First-principles data

crystal; space group; case; functional; remark; result
rhombohedral Sc₄Cu₃; #166; -; BEEF-vdW; -; average DOS within approximately ±0.2 eV of the Fermi level 1.036 states/eV per atom
rhombohedral RbBrCl₂; #166; -; r²SCAN; -; total (electronic + ionic) dielectric constant 8.7
trigonal CdZn₃S₃Te; #156; under uniaxial strain of -1.5% in the [1-100] direction; DD-r2SCANH; -; calculated VBM–CBM gap 1.46 eV
trigonal CsLiZnF₆; #149; -; r2SCAN+SOC; -; average DOS within approximately ±0.2 eV of the Fermi level 1.106 states/eV per atom
hexagonal Zn₃Ru; #194; -; r²SCAN; -; room-temperature resistivity 24.4 μΩ-cm
rhombohedral Bi₂CrAlO₆; #146; lattice fixed to that of Bi₂CrGaO₆; HSE; -; maximum atom-resolved spin moment 2.592 μB
tetragonal LuZrTi₂P₂; #107; -; r²SCAN; without LO-TO splitting; maximum zone-center phonon frequency (no LO-TO splitting) 356 cm^-1
tetragonal Al₃PSb₂; #119; (001) biaxial strain, ε = -4.5%; HSE; -; calculated VBM–CBM gap 1.17 eV
CuO; P42/mmc; -2.4% uniaxial strain along [001]; r²SCAN; -; "average DOS within approximately ±0.2 eV of the Fermi level 0.524 states/eV per atom; average band velocity magnitude at EF 3.133 10⁵ m/s; polarization-averaged intraband plasma energy 3.716 eV; in-plane Drude plasma frequency 3.137 eV; Drude plasma energy ħω_p along the c axis 4.664 eV; product of resistivity and electron mean free path, averaged over directions 12.04 10⁻¹⁶ Ω m²"
trigonal MgPb₂Se₃; #164; (0001) biaxial strain, ε = +2.4%; DFT-LDA; -; "energy relative to the unstrained structure 7.999 meV atom⁻¹; mean in-plane stress (negative in compression) 2.082 GPa"
monoclinic OsHBr₆; #12; at a pressure of 2 GPa; r2SCAN+D3(BJ); -; "unit-cell parameter a 6.276 Å; unit-cell parameter b 10.72 Å; cell length c 6.216 Å; crystallographic density Dx 5.749 g/cc; average nearest-neighbor distance 2.151 Å; smallest first-neighbour distance of osmium 2.427 Å"
BaCaSnBi; Pmmm; -; BEEF-vdW; doubtful: the cell and its end members may not have kept one structure; ΔH_mix relative to Ca₂SnBi (P4/mmm) and Ba₂SnBi (P4/mmm) 45.25 meV atom⁻¹
orthorhombic ordered TiTa₀.₅Nb₁.₅; #65; -; HSE; without LO-TO splitting; maximum zone-center phonon frequency (no LO-TO splitting) 223 cm^-1
monoclinic Cs₄Pt₂S₂TeSe; #8; -; HSE; -; V/N 32.6 Å^3/atom
trigonal GaAl₂P₂As; #156; under uniaxial strain of -1% in the [11-20] direction; GGA-PBEsol; -; V/N 21.0 Å^3/atom
tetragonal CaPd₂Ag₄; #139; -; PET-OMAD-S (machine-learned potential); without LO-TO splitting; maximum zone-center phonon frequency (no LO-TO splitting) 229 cm^-1
AgNiSb2; P-3m1; -; vdW-DF-C09; -; "average DOS within approximately ±0.2 eV of the Fermi level 0.364 states/eV per atom; average band velocity magnitude at EF 7.332 10⁵ m/s"
orthorhombic AgNCO; #63; (100) biaxial strain, ε = +2%; DFT-LDA; "doubtful: it relaxed to a cell whose proportions differ from the given one's by over 8%; without LO-TO splitting"; maximum zone-center phonon frequency (no LO-TO splitting) 2177 cm^-1
tetragonal vanadium digermanide; #139; [001]–[110] shear strain: +1.8%; r²SCAN; -; lowest zone-center optical phonon frequency (negative if imaginary) 166.4 cm^-1
trigonal HgZn₂Te₃; #156; -; r²SCAN; -; hole conductivity effective mass (directional harmonic mean) 0.156 m_e
triclinic Ag₂Hg₄B₂Se₃S₅; #1; -; PET-MAD-S 1.6 (machine-learned potential); -; heat of formation -0.27 eV/atom
CsGaS2; C2; -; HSE06+BSE; -; "binding energy Eb of the lowest-energy direct exciton 1.221 eV; RI at 589 nm (incl. excitons) 2.053"
orthorhombic CsCuSe; #63; under uniaxial strain of -1.2% in the [100] direction; optPBE-vdW; without LO-TO splitting; maximum zone-center phonon frequency (no LO-TO splitting) 309 cm^-1
orthorhombic InRuIrSn; #44; -; rMS-RPBEl; -; average DOS within approximately ±0.4 eV of the Fermi level 0.564 states/eV per atom
tetragonal InPb; #123; lattice fixed to that of InSn; GGA-PBEsol; -; "average DOS within approximately ±0.2 eV of the Fermi level 0.465 states/eV per atom; average band velocity magnitude at EF 11.63 10⁵ m/s"
In6NP4As; P3m1; -; DFT-LDA; doubtful: it includes the strain energy of another functional's geometry; heat of formation -0.10 eV/atom
tetragonal BaMgZrSe₄; #125; -; PET-OMAD-S+D3(BJ) (machine-learned potential); -; lowest zone-center optical phonon frequency (negative if imaginary) 27.96 cm^-1
rhombohedral Y₂IrNi₃; #166; lattice fixed to that of Sc₂IrNi₃; GGA-PBEsol; -; room-temperature resistivity 29.3 μΩ-cm
trigonal Ni₄Bi₃PTe₄; #156; -; optB88-vdW; doubtful: it includes the strain energy of another functional's geometry; ΔH_mix relative to NiPTe (P3m1) and NiBiTe (P3m1) 4.325 meV atom⁻¹
cubic Sr₃PBr₃; #221; lattice fixed to that of Ca₃PBr₃; r²SCAN; -; "average nearest-neighbor distance 2.933 Å; mean Sr-site bond distance (CN = 6) 2.933 Å"
orthorhombic ordered Sc₀.₂₅Al₀.₇₅N; #38; (010) biaxial strain, ε = +1%; M06-HF; -; calculated minimum direct band gap 9.716 eV
trigonal Ba₂SrMg₆N₆; #162; -; GGA-PBEsol; -; electron band mass 0.49 m_e